DFT results

r²SCAN run on Ag2SbGaTe4 (space group Fmm2) finished: D(E) averaged from about 0.4 eV below to about 0.4 eV above E_F = 0.148 states/eV per atom
N12 run on TaTiO₄ (space group No. 13) finished: D(E) averaged from about 0.4 eV below to about 0.4 eV above E_F = 0.441 states/eV per atom, spin polarization near E_F = 62.73 %, largest local spin magnetic moment μ_spin = 0.778 μB
HSE run on BiFeO₄ (space group No. 88), pressure: 6 GPa (remark: doubtful: the run may have ended in a false, metastable or unconverged electronic or spin state) finished: D(E) averaged from about 0.4 eV below to about 0.4 eV above E_F = 0.114 states/eV per atom, spin polarization near E_F = -27.16 %, largest local spin magnetic moment μ_spin = 3.085 μB
LDA run on ReNb₃S₈ (space group No. 187) finished: D(E) averaged from about 0.4 eV below to about 0.4 eV above E_F = 0.662 states/eV per atom